DFT results

| formula | system | theory | remark | energy of the transition state relative to the neutral passivated site alone and a hole at the valence edge of 4H-SiC [eV] |
|---|---|---|---|---|
| Si dangling bond back-bonded to three O atoms near the interface of SiO$_2$ on the polar (0001) and (000-1) faces of 4H-SiC | 4.6 Å into the amorphous SiO2 from interface 1, the Si face, (0001), of 4H-SiC against SiO2, total charge +1, reaction: Si-H → bare Si + H on a nearby anion | DFT-r2SCAN | one path at one site in one model; the same calculation in HSE06 missed its lab check | 2.84 |